- Ir (Fm$\bar{3}$m), vacancy-assisted lithium migration, on the Ir sublattice, in a pair with one Ir vacancy: optB86b-vdW on r2SCAN geometries (remark: not checked against measurements) migration barrier in all three dimensions 2.30 eV, highest saddle-point energy for solute jumps, relative to the most stable solute–vacancy pair 0.71 eV, binding energy of the solute–vacancy pair (positive values mean binding) -0.08 eV
- hydroxylated monoclinic ZrO$_2$($\bar{1}$11) with 4.5 bridging OH nm⁻², reaction O-H* + Ru(chd)(CO)3 → O-Ru(CO)3(chd·H)* (Ru(chd)(CO)3 = tricarbonyl(1,3-cyclohexadiene)ruthenium), in-plane cell area 1.33 nm²: ωB97M-V//r2SCAN+rVV10 (remark: r2SCAN+rVV10 missed its lab check on barriers; a lower path may exist) E$_a$ from the adsorbed state 2.23 eV, ΔE‡ relative to the separated reactants 1.32 eV
- amorphous InGaZnO$_4$ generated with a cooling rate of 270 K/ps, Zn atom (bonded to 4 O; 2.52 Å from the defect) at interstitial H (charge -1; as H on metal; nearest metals Ga at 1.6 Å, Zn at 2.5 Å, Zn at 2.8 Å, Ga at 3.1 Å and Ga at 3.2 Å): HSE06 on r2SCAN geometries (remark: such values missed their lab check; a learned potential made the glass; usually not the lowest form at this charge) ⁶⁷Zn quadrupolar coupling constant C_Q 27.0 MHz
- reaction cyclo[CH2CHCHCHCHCH]* → C6H6* + H* on Si-terminated C49-TiSi2(021) (axes a < c < b): harmonic transition-state theory on r2SCAN+rVV10//rev-vdW-DF2 (remark: the same calculation in rev-vdW-DF2 missed its lab check on barriers) log₁₀(k_−1/s⁻¹), reverse step, per site with θ = 1 for each reacting adsorbate, T = 300 °C 2.1
- Si$_{0.5}$Ge$_{0.5}$(100) passivated with OH on the Si end and H on the Ge end of every dimer, switching sides from one dimer to the next in the row, Cl atom (in Cl2HMoO2; bonded to Mo; accepting an H bond from O; one of 2 alike) of reacted MoO2Cl2 (split into Cl2MoO (on Ge and H) and O (on Ge and Si)), surface coverage 0.82 nm⁻²: HSE06 ΔSCF on r2SCAN+rVV10 geometries (remark: its lab check passed, but had no case like this; one random arrangement of the alloy; other products may be lower) Cl 2p3/2 binding energy (referenced to the vacuum level of the adsorbate-free surface, calibrated to one measured line) 202.43 eV
- amorphous In-Ga oxide (In:Ga = 1:2), In atom (neighbours O at 2.05, 2.12, 2.18, 2.21, 2.30 and 2.55 Å; nearest metal Ga at 3.15 Å; 5.31 Å from the defect) at an O vacancy holding one H (charge 0; as H on metal; the missing O was bonded to 1 In and 3 Ga; nearest metals Ga at 2.1 Å, In at 2.1 Å, Ga at 2.3 Å, Ga at 2.4 Å and Ga at 3.3 Å): LAK on r2SCAN geometries (remark: not checked against measurements; a learned potential made the glass; the isotropic part lacks core polarization; this form is never the stable one in HSE06) isotropic hyperfine interaction with the indium-115 nucleus 22.0 MHz, weakest principal hyperfine coupling to the indium-115 nucleus 20.7 MHz, principal value of A(¹¹⁵In) with the second-largest magnitude 20.9 MHz, largest-magnitude eigenvalue of the In-115 hyperfine matrix 24.4 MHz
- Ru(0001), with a quarter layer of O in hcp hollows (2×2), surface Ru atom (bonded to H and 9 Ru, and to As of the adsorbate; 1.1 Å below the adsorbate-free surface's top heavy atom) beside reacted AsH3 (split into As (on Ru) and 3 × H (on Ru)), coverage 0.99 per nm²: PBEsol ΔSCF on r2SCAN+rVV10 geometries (remark: its lab check passed, but had no case like this; other products may be lower) Ru 3d5/2 XPS peak position on a Fermi-referenced binding-energy scale calibrated with one measured line 279.62 eV, Ru 3d5/2 BE shift from the substrate signal -0.37 eV
- one cesium atom on an unsupported 1H-WS$_2$ monolayer with a pair of sulfur vacancies stacked directly above one another in the two faces, adsorbed state, 79-atom supercell of the sheet: r2SCAN+rVV10 HOMO level, with the atom-side vacuum level as zero -4.01 eV, E$_{LUMO}$ vs. vacuum level on the side with the atom -3.56 eV
- amorphous In-Ga-O (In:Ga = 3:1) containing one interstitial N$_2$ molecule, mean for sites next to voids, Fermi energy at the conduction band edge, with respect to gaseous N$_2$: DFT-r2SCAN (remark: a learned potential made the glass; not checked against measurements; without dispersion) formation energy of the defect in the 0 charge state 1.35 eV
- cubic GaAs, arsenic interstitial, charge 0, spin 1/2, about Cs symmetry, nucleus: Ga with 4 As at 2.35 to 2.50 Å, 2.35 Å from the atom with the most spin: DD-PBE0 on HSE06 geometries (remark: the isotropic part lacks core polarization) isotropic hyperfine parameter a(⁶⁹Ga) -41.3 MHz, ⁶⁹Ga anisotropic hyperfine parameter b (A∥ = a + 2b) -1.58 MHz
- the gas-phase dissociative ionization e⁻ + RuMeF3 → RuMeF2⁺ + F + 2 e⁻: PBE0-D3(BJ)//ωB97X-D3(BJ) (remark: not checked against measurements; a ground state's spin is unsure) minimum energy thermochemically required for the reaction at 0 K 12.75 eV
- one N atom on ML h-BN (freestanding, no defects), at its landing site: r2SCAN+rVV10 distance d from the membrane midplane 1.49 Å, Bader net charge Q_N -0.65 e, magnetic moment in the PAW sphere of N 0.66 μB, minimum N(guest)–B(sheet) distance 1.51 Å, shortest distance from the guest N to the sheet's N 1.53 Å, greatest distance by which a membrane atom is displaced 0.58 Å
- bare alpha-Al$_2$O$_3$ (0001), N atom (bonded to 2 C and Si, and to Al of the surface; one of 2 alike) of intact adsorbed SiMe2(NMe2)2, surface coverage 0.73 nm⁻²: r2SCAN on r2SCAN+rVV10 geometries (remark: at best metastable, as a reacted form is lower) Bader charge on N in the ground state -1.53 e, Bader charge on N in the core-hole state, including the charge of the hole -1.35 e, ΔN$_{Bader}$ of the adsorbate (core-hole state minus ground state, overestimates charge transfer) 0.12
- gas-phase reaction SnF3Cl → SnF2Cl + F: CCSD(T)//PBE0-D3(BJ) bond dissociation energy at 298 K (as an enthalpy) 452.6 kJ mol⁻¹
- amorphous Si3N4 with 4.3 NH2 and 4.3 NH per nm², reaction N-H* + Ru(EtCp)2 → N-Ru(EtCp)* + EtCpH (Ru(EtCp)2 = bis(ethylcyclopentadienyl)ruthenium) at a full inhibitor layer of pivalic acid (bound by tBuCOOH + NH2* → C5H9O2* + NH3; 3.4 per nm²), less one molecule per cell,, 1.16 nm² cell: rev-vdW-DF2//r2SCAN+rVV10 (remark: not checked against measurements; its edge-sharing tetrahedra may be unusually reactive; one patch of a glass that a learned potential made; the slab has a lower form) energy change of reaction from isolated reactants to adsorbed products 2.89 eV, overall energy change of reaction from isolated reactants to isolated products 2.37 eV
- Cu (Fm$\bar{3}$m), W impurity on the (111) surface, (332) vicinal, no reconstruction, step B (close-packed, triangular microfacet), 11.7 Å terraces, W_ad on the terrace, 1 W/7.6 Å of step: DFT-PBEsol perpendicular distance d$_⊥$ above the bulk-terminated terrace 1.75 Å, closest W-Cu contact 2.36 Å
- S-site B in free-standing 2H-MoS$_2$ single layer: r2SCAN+rVV10 (remark: not checked against measurements) formation energy when neutral (from α-B and α-S) 4.10 eV
- noncentrosymmetric orthorhombic Pca2₁ polymorph of HfO$_2$, +3% biaxially strained (011) film, homogeneous polarization reversal along the T-phase path: DFT (LDA) (remark: the same calculation in r2SCAN+rVV10 missed its lab check; the tetragonal structure is distorted; real films switch at far lower fields) ideal coercive field from the steepest point of the switching energy profile, forward 14.1 MV/cm, intrinsic coercive field from the maximum slope of the switching path, backward 14.4 MV/cm
- cubic diamond (C), germanium-vacancy complex, net charge -2 e: DFT-r2SCAN (remark: such values missed their lab check) initial-state C 1s core-level binding-energy shift relative to the perfect crystal, averaged over 6 atoms 2.0 Å from the defect center -3.39 eV, initial-state C 1s core-level binding-energy shift relative to the perfect crystal, averaged over 11 atoms 2.7 Å from the defect center -1.74 eV
- gas-phase reaction SbCl3(NHMe2) → SbCl3 + HNMe2: PBE0-D3(BJ) (remark: not checked against measurements) bond dissociation energy at 298 K (as an enthalpy) 60.4 kJ mol⁻¹, reaction entropy at 298 K and 1 bar 157 J/(mol K)
- O_3≡Si• defect near the interface of SiO$_2$ on the polar faces of 4H-SiC, 4.6 Å into the amorphous SiO2 from interface 1, the Si face, (0001), of 4H-SiC against SiO2, total charge 0, reaction: Si• + HF → Si-F + H: DFT-HSE06 (remark: one path at one site in one model; the released atom ends up bonded, not free; an end point may not be fully relaxed; the reactants have a lower arrangement; not checked against measurements) energy of the initial state with respect to the neutral dangling bond plus free HF -0.09 eV
- a shorted capacitor of polar (Pca21) Hf0.5Zr0.5O2 (001) between W(110) electrodes, 8 cation planes thick, ordered alloy, bcc W strained to fit the film, abrupt single-domain model, polarization counted from cubic fluorite, with 1 O added for each outermost cation at its top interface, polarized toward the top interface: PBEsol with a finer k-mesh on r2SCAN+rVV10 geometries (remark: not checked against measurements; includes any change in the interface's reconstruction) oxidation energy of the stoichiometric interface (relative to O$_2$ at 0 K, uncorrected) -3.86 eV per O added
- the reaction MoOCl4* → MoCl4* + O* on Si-terminated tetragonal MoSi2(112): harmonic transition-state theory on r2SCAN+rVV10//rev-vdW-DF2 (remark: the same calculation in rev-vdW-DF2 missed its lab check on barriers; the surface itself rearranges; an earlier saddle may be higher; it probably has a faster way to split; only an estimate, as no saddle converged; further bonds break past the saddle) log10 of the forward rate constant in s⁻¹ at 200 °C 10.9, log10 of the forward rate constant in s⁻¹ at 300 °C 11.1, log10 of the forward rate constant in s⁻¹ at 400 °C 11.3, log₁₀(k_−1/s⁻¹), reverse step, per site with θ = 1 for each reacting adsorbate, T = 300 °C 6.9, log10 of the reaction probability per gas-surface collision at 300 °C 0.0
- dissociative electron attachment to gas-phase SiOBr$_2$ yielding O⁻ and SiBr$_2$: r2SCAN-D4//ωB97X-D3(BJ) (remark: not checked against measurements) minimum energy thermochemically required for the reaction at 0 K 4.11 eV
- Co⁻ + SiH$_3$ channel in DEA to Co(SiH$_3$) in the gas phase: B2GP-PLYP-D3(BJ)//ωB97X-D3(BJ) (remark: not checked against measurements) minimum energy thermochemically required for the reaction at 0 K 1.64 eV
- (011) twin boundary of NiSi with the MnP structure: DFT-r2SCAN minimum Ni-Ni distance 2.60 Å, smallest distance between an nickel atom and any silicon atom 2.22 Å, minimum Si-Si distance 2.59 Å
- bare Mo(110), C atom (bonded to O, and to 3 Mo of the surface) of intact adsorbed CO, coverage 0.89 per nm²: RPBE ΔSCF on r2SCAN+rVV10 geometries C 1s XPS peak position on a Fermi-referenced binding-energy scale calibrated with one measured line 284.59 eV
- gas-phase dissociative ionization e⁻ + SnH3(SMe) → SnH2(SMe) + H⁺ + 2 e⁻: PBE0-D3(BJ)//ωB97X-D3(BJ) (remark: not checked against measurements) minimum energy thermochemically required for the reaction at 0 K 16.59 eV
- 4H-SiC, complex of a nitrogen-on-carbon substitution and a boron-on-carbon substitution, 4H polytype, charge +1, spin 1/2, on the hexagonal site of C and the quasi-cubic site of C, about C1 symmetry, nucleus: Si with 3 C at 1.89 to 1.90 Å and 1 B at 1.92 Å, 1.92 Å from the atom with the most spin: DD-PBE0 on HSE06 geometries (remark: the isotropic part lacks core polarization) isotropic part of the ²⁹Si hyperfine tensor 18.1 MHz, A$_{dip}$(²⁹Si) (A∥ = A$_{iso}$ + 2A_dip) 0.20 MHz
- Li$_2$AgAl (F$\bar{4}$3m): RPBE (remark: not checked against measurements) Drude plasma frequency squared, (ħω_p,D)² 54.4 eV²
- wurtzite AlN (P6$_3$mc), complex of a carbon-on-nitrogen substitution and a boron-on-aluminum substitution, net charge -1 e: DFT-r2SCAN Bader charge on a single N atom at 2.1 Å from the defect centre -2.33 e, N Bader charge averaged over 2 atoms located 2.2 Å from the center of the defect -2.31 e, Al Bader charge averaged over 3 atoms located 2.4 Å from the center of the defect 2.36 e, Bader charge on a single Al atom at 2.8 Å from the defect centre 2.40 e, Bader charge on a single N atom at 3.0 Å from the defect centre -2.40 e, Al Bader charge averaged over 2 atoms located 3.1 Å from the center of the defect 2.39 e
- gaseous GeHMeCl, name: chlorohydrido(methyl)germanium: binary-encounter-Bethe (BEB) theory on Hartree-Fock orbitals with an ωB97M-V threshold (remark: not checked against measurements) Maxwellian electron-impact ionization rate coefficient at T$_e$ = 2 eV 3.5e-16 m³/s, Maxwellian electron-impact ionization rate coefficient at T$_e$ = 3 eV 2.5e-15 m³/s, Maxwellian electron-impact ionization rate coefficient at T$_e$ = 5 eV 1.5e-14 m³/s, Maxwellian electron-impact ionization rate coefficient at T$_e$ = 10 eV 7.4e-14 m³/s